[ωB97M-V/SMD//B3LYP-D4] HF-induced splitting of GeH(SiH₃)F-SiH₃ (SiGe model cluster) at its Ge–Si bond under aqueous conditions, 3 further explicit waters, etchant at 1 mol/L, associative path (remark: this method missed its lab check; the change with temperature is unreliable; ωB97M-V's barriers for Ge and SiGe are far above those from measured etch rates): ΔG‡ at 80 °C (maximum rise in G from the reactants or any prior minimum) = 163.5 kJ mol⁻¹, log10 of the per-bond transition state theory rate in s⁻¹ at 80 °C in 1 M etchant = -11.3
[HSE06 (partly with r²SCAN force constants) + T-matrix and Boltzmann transport] GaN, K_Ga, charge -2, no free-carrier scattering, averaged over directions (remark: the same calculation in r2SCAN missed its lab check on dopants that give free carriers; the defect's scattering is probably a little low): lattice thermal conductivity at 300 K for a defect concentration of 1 × 10¹⁷ cm⁻³ = 238 W/(m·K), lattice thermal conductivity κL (300 K, 1e18 defects/cm³) = 232 W/(m·K), κL at 300 K with 1 × 10¹⁹ defects/cm³ = 193 W/(m·K), κL at 300 K with 1 × 10²⁰ defects/cm³ = 98.2 W/(m·K), lattice thermal conductivity at 300 K for a defect concentration of 1 × 10²¹ cm⁻³ = 31.8 W/(m·K)